{"formula": "Ca2MgRuO6", "sg": "C2/m", "xc": "PBEsol+DMFT", "highest long-lived on-site d-electron moment in the paramagnetic (PM) phase [μ_B]": 1.331, "instantaneous d-shell moment (maximum over sites) [μ_B]": 2.060}
{"formula": "(110) MnAuCuAl surface", "sg": "F-43m", "case": "t_film = 6.5 Å", "xc": "PBEsol+DMFT", "highest long-lived on-site d-electron moment in the paramagnetic (PM) phase [μ_B]": 3.813, "instantaneous d-shell moment (maximum over sites) [μ_B]": 3.894}
{"formula": "(110) quaternary Heusler CrFeCoGe surface", "case": "t_film = 6.0 Å", "xc": "PBEsol+DMFT", "highest long-lived on-site d-electron moment in the paramagnetic (PM) phase [μ_B]": 3.253, "instantaneous d-shell moment (maximum over sites) [μ_B]": 3.561}
{"formula": "In2CrMnO6", "sg": "P1", "xc": "PBEsol+DMFT", "highest long-lived on-site d-electron moment in the paramagnetic (PM) phase [μ_B]": 3.898, "instantaneous d-shell moment (maximum over sites) [μ_B]": 3.970}
{"formula": "Tl2Fe3S4", "sg": "Ibam", "xc": "PBEsol+DMFT", "highest long-lived on-site d-electron moment in the paramagnetic (PM) phase [μ_B]": 0.798, "instantaneous d-shell moment (maximum over sites) [μ_B]": 1.967}
{"formula": "(010) MnSbS2Cl surface", "sg": "Pnma", "case": "t_film = 5.7 Å", "xc": "PBEsol+DMFT", "remark": "not the ground state", "highest long-lived on-site d-electron moment in the paramagnetic (PM) phase [μ_B]": 4.826, "instantaneous d-shell moment (maximum over sites) [μ_B]": 4.845}
{"formula": "ScRhAu2", "sg": "I4/mmm", "xc": "PBEsol+DMFT", "highest long-lived on-site d-electron moment in the paramagnetic (PM) phase [μ_B]": 0.055, "instantaneous d-shell moment (maximum over sites) [μ_B]": 1.133}
{"formula": "Ag2AuVS4", "sg": "I-42m", "case": "(100) surface, 5.5 Å film", "xc": "PBEsol+DMFT", "highest long-lived on-site d-electron moment in the paramagnetic (PM) phase [μ_B]": 0.033, "instantaneous d-shell moment (maximum over sites) [μ_B]": 1.734}
{"formula": "Be4CoAl", "sg": "F-43m", "xc": "PBEsol+DMFT", "highest long-lived on-site d-electron moment in the paramagnetic (PM) phase [μ_B]": 0.051, "instantaneous d-shell moment (maximum over sites) [μ_B]": 1.295}
{"formula": "InVO4-I", "case": "substitutional niobium on the indium site (site 2 of 2), sublattice concentration 1/4", "xc": "PBEsol+DMFT", "highest long-lived on-site d-electron moment in the paramagnetic (PM) phase [μ_B]": 0.909, "instantaneous d-shell moment (maximum over sites) [μ_B]": 1.583}
{"formula": "BaFeO3", "sg": "Pm-3m", "xc": "PBEsol+DMFT", "highest long-lived on-site d-electron moment in the paramagnetic (PM) phase [μ_B]": 3.748, "instantaneous d-shell moment (maximum over sites) [μ_B]": 3.911}
{"formula": "MnZnFe4O8", "sg": "F-43m", "case": "substitutional platinum on the iron site, sublattice concentration 1/8", "xc": "PBEsol+DMFT", "highest long-lived on-site d-electron moment in the paramagnetic (PM) phase [μ_B]": 4.804, "instantaneous d-shell moment (maximum over sites) [μ_B]": 4.824}
{"formula": "hexagonal CrSi2", "case": "substitutional magnesium on the silicon site, sublattice concentration 1/18", "xc": "PBEsol+DMFT", "highest long-lived on-site d-electron moment in the paramagnetic (PM) phase [μ_B]": 0.230, "instantaneous d-shell moment (maximum over sites) [μ_B]": 1.872}
{"formula": "B20 RuGe", "case": "substitutional titanium on the ruthenium site, sublattice concentration 1/16", "xc": "PBEsol+DMFT", "highest long-lived on-site d-electron moment in the paramagnetic (PM) phase [μ_B]": 0.174, "instantaneous d-shell moment (maximum over sites) [μ_B]": 1.458}
{"formula": "SrLa3Ti4O12", "sg": "Pmm2", "case": "neutral lanthanum vacancy (site 1 of 3), 40 atoms/cell", "xc": "PBEsol+DMFT", "highest long-lived on-site d-electron moment in the paramagnetic (PM) phase [μ_B]": 0.208, "instantaneous d-shell moment (maximum over sites) [μ_B]": 1.254}
{"formula": "(110) Hf2MnRh surface", "sg": "Fm-3m", "case": "t_film = 9.0 Å", "xc": "PBEsol+DMFT", "highest long-lived on-site d-electron moment in the paramagnetic (PM) phase [μ_B]": 2.365, "instantaneous d-shell moment (maximum over sites) [μ_B]": 2.850}
{"formula": "Sc4TiAs5", "case": "(100) film, about 8 Å thick ({310} on the underlying cubic axes), with Lu for the outermost Sc", "xc": "PBEsol+DMFT", "highest long-lived on-site d-electron moment in the paramagnetic (PM) phase [μ_B]": 0.218, "instantaneous d-shell moment (maximum over sites) [μ_B]": 1.591, "quasiparticle mass enhancement 1/Z": 1.113}
{"formula": "Ta4Nb3N7", "sg": "P-6m2", "xc": "PBEsol+DMFT", "highest long-lived on-site d-electron moment in the paramagnetic (PM) phase [μ_B]": 0.060, "instantaneous d-shell moment (maximum over sites) [μ_B]": 1.574}
{"formula": "rock-salt CrN", "sg": "Fm-3m", "case": "(001) surface, 4.1 Å film", "xc": "PBEsol+DMFT", "remark": "not the ground state", "highest long-lived on-site d-electron moment in the paramagnetic (PM) phase [μ_B]": 1.400, "instantaneous d-shell moment (maximum over sites) [μ_B]": 2.271, "quasiparticle mass enhancement 1/Z": 3.370}
{"formula": "(101) NbRh surface", "sg": "P4/mmm", "case": "t_film = 6.8 Å", "xc": "PBEsol+DMFT", "highest long-lived on-site d-electron moment in the paramagnetic (PM) phase [μ_B]": 0.209, "instantaneous d-shell moment (maximum over sites) [μ_B]": 1.783, "quasiparticle mass enhancement 1/Z": 1.165}
{"formula": "MnPtTe4", "sg": "P2/m", "xc": "PBEsol+DMFT", "highest long-lived on-site d-electron moment in the paramagnetic (PM) phase [μ_B]": 2.819, "instantaneous d-shell moment (maximum over sites) [μ_B]": 3.110}
{"formula": "Mo2V2S5Te3", "sg": "P3m1", "xc": "PBEsol+DMFT", "highest long-lived on-site d-electron moment in the paramagnetic (PM) phase [μ_B]": 0.648, "instantaneous d-shell moment (maximum over sites) [μ_B]": 1.923}
{"formula": "alpha-Sn", "case": "substitutional molybdenum dopant, sublattice concentration 1/32", "xc": "PBEsol+DMFT", "highest long-lived on-site d-electron moment in the paramagnetic (PM) phase [μ_B]": 2.399, "instantaneous d-shell moment (maximum over sites) [μ_B]": 2.834}
{"formula": "Ba2LaRuO6", "sg": "P-1", "xc": "PBEsol+DMFT", "remark": "not the ground state", "highest long-lived on-site d-electron moment in the paramagnetic (PM) phase [μ_B]": 2.394, "instantaneous d-shell moment (maximum over sites) [μ_B]": 2.705}
{"formula": "ZrNbMn2", "sg": "Fm-3m", "xc": "PBEsol+DMFT", "highest long-lived on-site d-electron moment in the paramagnetic (PM) phase [μ_B]": 0.362, "instantaneous d-shell moment (maximum over sites) [μ_B]": 1.943, "quasiparticle mass enhancement 1/Z": 1.422}
{"formula": "rhombohedral Mn5Al8", "case": "substitutional lithium on the aluminum site (next to 7 Al and 5 Mn), sublattice concentration 1/16", "xc": "PBEsol+DMFT", "highest long-lived on-site d-electron moment in the paramagnetic (PM) phase [μ_B]": 2.594, "instantaneous d-shell moment (maximum over sites) [μ_B]": 3.022}
{"formula": "NbCo4Pt", "sg": "F-43m", "case": "neutral Pt vacancy, 24-atom cell", "xc": "PBEsol+DMFT", "highest long-lived on-site d-electron moment in the paramagnetic (PM) phase [μ_B]": 0.641, "instantaneous d-shell moment (maximum over sites) [μ_B]": 1.755}
{"formula": "brownmillerite-type Ca2Al2O5", "case": "substitutional palladium on the calcium site, Pd doping level: 12.5%", "xc": "PBEsol+DMFT", "highest long-lived on-site d-electron moment in the paramagnetic (PM) phase [μ_B]": 1.690, "instantaneous d-shell moment (maximum over sites) [μ_B]": 1.765}
{"formula": "ordered MnRu2Sb0.25As0.75", "sg": "Pm-3m", "xc": "PBEsol+DMFT", "highest long-lived on-site d-electron moment in the paramagnetic (PM) phase [μ_B]": 3.577, "instantaneous d-shell moment (maximum over sites) [μ_B]": 3.728}
{"formula": "TaMnRh6", "sg": "P4/mmm", "xc": "PBEsol+DMFT", "highest long-lived on-site d-electron moment in the paramagnetic (PM) phase [μ_B]": 3.653, "instantaneous d-shell moment (maximum over sites) [μ_B]": 3.818}
{"formula": "(100) Fe2Ir surface", "sg": "C2/m", "case": "t_film = 8.3 Å", "xc": "PBEsol+DMFT", "highest long-lived on-site d-electron moment in the paramagnetic (PM) phase [μ_B]": 2.774, "instantaneous d-shell moment (maximum over sites) [μ_B]": 2.935}
{"formula": "Sr2ScCuO6", "sg": "Fm-3m", "xc": "PBEsol+DMFT", "highest long-lived on-site d-electron moment in the paramagnetic (PM) phase [μ_B]": 0.013, "instantaneous d-shell moment (maximum over sites) [μ_B]": 0.973}